We ran ωB97M-V//ωB97X-D3(BJ) on Ir(Me-amd)(CO)2(g) + NH2(g) → Ir(CH3NC(CH2)NCH3)(CO)2(g) + NH3(g) (Me-amd: N,N'-dimethylacetamidinate) (remark: this method missed its lab check on activation energies) and found that its activation enthalpy ΔH‡ at 298 K for the doublet pathway from isolated reactants is 28.5 kJ/mol.
We ran PBE0-D3(BJ)//ωB97X-D3(BJ) on the gas-phase oxidative addition Ru(chd)(CO)2 + HF → RuH(chd)F(CO)2 (chd: 1,3-cyclohexadiene) (remark: the same calculation in ωB97M-V missed its lab check on activation energies) and found that its Δ‡H at 298 K (singlet PES, referenced to separated reactants) is 86.6 kJ/mol.
We ran ωB97M(2)//PBE0-D3(BJ) on the gas-phase reaction CH2CCHCHCHCCH → CHCCHCCHCCH + H2 (remark: the same calculation in ωB97M-V missed its lab check on main-group barriers) and found that its ΔH‡(298 K), single step is 365.8 kJ/mol.
We ran ωB97M-V//ωB97X-D3(BJ) on the gas-phase protolysis TaH2Cp2F + HF → TaHCp2F2 + H2 (remark: this method missed its lab check on activation energies) and found that its Δ‡H at 298 K (singlet PES, referenced to separated reactants) is 47.7 kJ/mol.
We ran r²SCAN-D4//ωB97X-D3(BJ) on WOCl4(g) + CH3CH(CH3)OH(g) → WO(CH3CH(CH3)O)Cl3(g) + HCl(g) (remark: the same calculation in ωB97M-V missed its lab check on activation energies) and found that its Δ‡H at 298 K (singlet PES, referenced to separated reactants) is -23.1 kJ/mol.
We ran PBE0-D3(BJ)//ωB97X-D3(BJ) on the gas-phase conversion of W(CH3)4(OH)2 to W(CH3)3(OH)3 via protonolysis by H2O with release of CH4 (remark: the same calculation in ωB97M-V missed its lab check on activation energies) and found that its Δ‡H at 298 K (singlet PES, referenced to separated reactants) is 55.2 kJ/mol.
When the silyl-transfer reaction NiCl2 + SiH2Cl2 → Ni(SiHCl2)Cl + HCl in the gas phase is calculated with ωB97M-V//ωB97X-D3(BJ) (remark: not checked against measurements), the enthalpy barrier at 298 K with respect to the free reactants on the triplet potential energy surface is 111.1 kJ/mol.
When the gas-phase silylation Ni(tmeda)Cl2 + SiH4 → Ni(tmeda)(SiH3)Cl + HCl (tmeda: tetramethylethylenediamine) is calculated with ωB97M-V//ωB97X-D3(BJ) (remark: not checked against measurements), the enthalpy barrier at 298 K with respect to the free reactants on the triplet potential energy surface is 152.2 kJ/mol.
We ran r²SCAN-D4//ωB97X-D3(BJ) on the gas-phase conversion of WOCl4 to WO(PH2)Cl3 via protonolysis by PH3 with release of HCl (remark: the same calculation in ωB97M-V missed its lab check on activation energies; the saddle lies below the separated products) and found that its Δ‡H at 298 K (singlet PES, referenced to separated reactants) is 60.7 kJ/mol.
We ran PW6B95-D3(BJ)//ωB97X-D3(BJ) on the gas-phase addition Mo((CH3)3CN)2(N(CH3)2)2 + SiH4 → MoH(SiH3NC(CH3)3)((CH3)3CN)(N(CH3)2)2 (remark: not checked against measurements; part of the path wasn't followed, so the barrier may be higher) and found that its Δ‡H at 298 K (singlet PES, referenced to separated reactants) is 58.6 kJ/mol.
When the gas-phase protolysis WO2(NH2)Cl + NH3 → WO2(NH2)2 + HCl is calculated with CCSD(T)//ωB97X-D3(BJ) (remark: the same calculation in ωB97M-V missed its lab check on activation energies; its basis overbinds saddles with such heavy atoms, so the barrier is probably too low), the Δ‡H at 298 K (singlet PES, referenced to separated reactants) is 54.5 kJ/mol.
When the gas-phase ligand-exchange reaction Ir(CH2CHCH2)(CO)3 + SiH3N(CH3)2 → Ir(N(CH3)2)(CO)3 + SiH3CH2CHCH2 is calculated with PW6B95-D3(BJ)//ωB97X-D3(BJ) (remark: not checked against measurements; a far lower saddle may exist), the Δ‡H at 298 K (singlet PES, referenced to separated reactants) is 112.4 kJ/mol.